compound  symmetry  theory  result
Ni3Cu  R-3m, #166  r²SCAN  formation energy 0.0 eV per atom
SrLa16Au24Al7  Cm  GGA-PBEsol  volume 23 Å³ per atom